compound, space group, functional, remark, conduction-band effective mass [m_0]
Li2AcAlTeSe2S, #1, MN15-L, doubtful, 0.75
PbZn3S4, #215, DFT (PBEsol), -, 0.32
LaSc2F3At6, #8, rVV10, doubtful, 0.91
BeCd2ZnTe4, #160, r2SCAN+D3(BJ), -, 0.13
KAcSn2Se4, I4/mmm, TASK, -, 0.15
KNO2 (potassium nitrite), #5, DFT (PBEsol), doubtful, 3.66
Bi3SbS4Te2, Pm, r2SCAN+D3(BJ), -, 0.20
Sn2TiS3Se3, #156, r2SCAN+D3(BJ)-ATM, -, 0.86
Be2CdZnSe4, #38, rMGGAC, -, 0.24
Cd3HgSSeTe2, #38, HSE06 hybrid DFT, -, 0.08
RbNaMg2As2, #99, r2SCAN+D4, -, 0.17
Cd2Pb2SeS3, #5, r2SCAN meta-GGA, -, 0.18
Ba2La2NaAgS6, #38, EV93, -, 0.86
MgCdZnS3, #1, AM05, -, 0.20
Sr2MnWO6, #87, HSE06 hybrid DFT, not the ground state, 0.84
GaAsS4, #82, optB88-vdW, -, 0.89
Cs3SbS3, R3m, TASK, -, 0.90
Si2STe2Se, #8, vdW-DF2, -, 0.57
AcInSe2, #11, MN15-L, -, 0.46
NaAg4Cl5, #139, GFN1-xTB (tight binding), -, 0.98
SrTiIrGa, F-43m, DFT (PBEsol), doubtful, 0.93
BeMg3Te2S2, Cm, v2-sregTM, -, 0.52
RbAuSe2, #127, r2SCAN+rVV10, -, 0.63
Cd2GeTe4, #82, r2SCAN meta-GGA, -, 0.13